compound	space group	case	functional	remark	result
NbSiSb	P4/nmm	(101) slab, slab thickness = 13.3 Å	DFT-HSE06	doubtful: it includes the strain energy of another functional's geometry	surface energy per unit area 1.83 J/m²
Al₁₆Pt₇Ti₆	Fm3̄m	-	rVV10	-	DOS near EF (about ±0.4 eV) 0.342 states/eV per atom
GaInZn₂Sr	Imm2	-	r2SCAN+D4	-	DOS near EF (about ±0.2 eV) 0.322 states/eV per atom
SnFeMnTa	F4̄3m	-	PET-OMat-S (machine-learned potential)	-	aggregate compressional wave velocity VP 5.597 km s⁻¹; speed of sound (shear waves, polycrystal) 3.117 km s⁻¹; θD from elastic constants 424.3 K